First-principles data

At the ωB97M-V//r2SCAN+rVV10 level, the reaction O-H* + AlMe2(OiPr) → O-AlMe(OiPr)* + CH4 (first ligand exchange) on chlorinated α-Al2O3(0001) with 5.1 on-top Cl and 5.1 bridging OH per nm² (lateral cell area of 1.37 nm²) (remark: r2SCAN+rVV10 missed its lab check on barriers) shows an energy barrier measured from the adsorbed state of 1.25 eV, an ETS − E(separated reactants) of -0.21 eV, an Ea,rev (from adsorbed products) of 2.37 eV and an Ea,overall incl. desorption (largest energy increase from any state to a later one) of 1.25 eV. According to r2SCAN with HSE06 band edges, aluminum-site rhodium in ordered In0.5Al0.5P in P-4m2, #115 (remark: less sure for a partly filled d or f shell; a charge may not be stable; a lower state may be missing) has an ε(2+/+) − Ev of 0.16 eV and an Ec − ε(2+/+) of 2.10 eV. According to hybrid DFT (HSE06), gallium-site iron complexed with gallium-site silicon in beta-gallia in C2/m, #12 (global-minimum configuration found for each charge state) (remark: the pair may not be bound; its two charges lie on unlike sites or axes; not checked against measurements) has an ε(2+/+) − Ev of 0.40 eV, a dε(+2/+1)/dP, referenced to the VBM of 16 meV/GPa and a pressure derivative of the (+2/+1) level depth below the conduction-band minimum of 31 meV/GPa. At the DFT (r2SCAN) level, the 11 non-hydroxyl O atoms (those within 4 Å of the defect) at interstitial H (charge +1; as a hydroxyl; nearest metals In at 2.5 Å, Zn at 2.6 Å, In at 2.6 Å, Zn at 2.7 Å and Zn at 2.8 Å) in amorphous In-Ga-Zn oxide (In:Ga:Zn = 2:1:3) (remark: not checked against measurements; a learned potential made the glass; without the cell's charged background, about 0.2 eV higher per unit of positive charge) shows a mean initial-state chemical shift in O 1s binding energy with respect to the same sites in the defect-free host of 0.12 eV. At the DFT-PBEsol level, the band of the O-H stretch of hydrogen-bonded OH bonded to two Hf (the lower in wavenumber of 2 such; one mode per cell) at the reacting site before the step O-H* + O-HfCl3* → (O)2HfCl2* + HCl (earlier: HfCl4 binds at O-H and loses Cl as HCl; one surface proton had also moved) on hydroxylated (001)-oriented monoclinic HfO2 surface with 7.6 × 10¹⁴ bridging OH/cm² (A_cell = 1.1 nm²) (remark: such values missed their lab check in r2SCAN+rVV10) shows a harmonic wavenumber of 2739 cm⁻¹. At the HSE06 on r2SCAN geometries level, MgF2 in P42/mnm (rutile-type structure, in tension along [100], other stresses relaxed) (remark: on a coarse k-mesh that may miss the band edges) shows a band gap at the r2SCAN maximum stress of 8.33 eV. According to r2SCAN+rVV10, an O-Hf2 dangling bond near the amorphous-HfO2/monolayer-MoS2 heterointerface (z = 1.4 Å into amorphous HfO2, with z = 0 at interface 2) (remark: one site in one model; one charge is only metastable; the same calculation in HSE06 missed its lab check) has a CTL (+1/0) referenced to the VBM of single-layer MoS2 of -0.27 eV. At the rev-vdW-DF2 on r2SCAN+rVV10 geometries level, the reaction Hf-O + CH3OH → Hf-OCH3 + H-O of one molecule with one Hf-O bond in amorphous HfSiO4 (at one 2.02 Å bond picked as typical, with the attacked Hf bonded to 6 O, and the leaving O to 3 Hf at angles of 113° and 147° to the bond) (remark: not checked against measurements; a learned potential made the glass; other bonds change too; the search is unsure in glasses with a metal) shows an initial-state energy (molecule next to the bond) referenced to the free gas and the bare glass of 0.32 eV. According to transition-state theory on PBEsol with r2SCAN+rVV10's prefactor, isolated Co(ads) on biaxially strained Cu(111) (ε = −3%, compressive) (remark: not checked against measurements; only a scale, as the barrier is under 3 kT) has a surface-diffusion hop rate per path, lowest-barrier direction, 25 °C of 9.5e+11 s⁻¹, a surface-diffusion hop rate per path, lowest-barrier direction, 100 °C of 1.1e+12 s⁻¹, a surface-diffusion hop rate per path, lowest-barrier direction, 250 °C of 1.3e+12 s⁻¹ and a surface-diffusion hop rate per path, lowest-barrier direction, 400 °C of 1.5e+12 s⁻¹. At the DFT-PBEsol level, tetragonal (P42/nmc) Hf0.5Zr0.5O2 with Ag on 6.25% of the cation sites and compensating vacancies on 4.69% of the O sites (stress-free, one quasi-random Hf15Zr15Ag2O61 cell) (remark: the same calculation in r2SCAN+rVV10 missed its lab check; the tetragonal cell is distorted, and is tetragonal only on average) shows a mean static dielectric constant at fixed strain of 29.9, a lowest principal static dielectric constant at constant strain of 27.2, a second-largest principal static permittivity at constant strain of 29.4 and a greatest principal value of the static relative permittivity tensor at zero strain change of 33.1. According to transition-state theory on HSE06-D3(BJ)//r2SCAN+rVV10, the etch step (*N)2(*NH)SiF + HCl(g) → (*N)(*NH)SiClF + *NH (HCl breaking the Si-N back bond (to *N)) on β-Si3N4(0001) terminated with 6.0 NH2/nm² and 6.0 NH/nm² (A = 1.50 nm² per surface cell) (remark: r2SCAN+rVV10 missed its lab check on barriers; a higher saddle may lie on the way; the saddle covers only a later part of the step) has a log10 r (r in s⁻¹ per free site) from the gas phase at 1 Torr, 250 °C of -14.0, a log10 r (r in s⁻¹ per free site) from the gas phase at 1 Torr, 600 °C of -7.4, a log10 of the kinetic constant in s⁻¹ for the adsorbed molecule passing over the barrier at 25 °C of -32.6, a log10 of the kinetic constant in s⁻¹ for the adsorbed molecule passing over the barrier at 250 °C of -13.0 and a log10 of the kinetic constant in s⁻¹ for the adsorbed molecule passing over the barrier at 600 °C of -2.5. According to HSE06 on r2SCAN+rVV10 geometries, wurtzite Al0.67Sc0.33N with Zn on 2.08% of the cation sites and Si on 2.08% of the cation sites (stress-free, one quasi-random Al30Sc16SiZnN48 cell, lowest unconstrained path found for polarization reversal in 48 formula units) (remark: not checked against measurements) has a ferroelectric switching barrier of 59.9 meV per formula unit.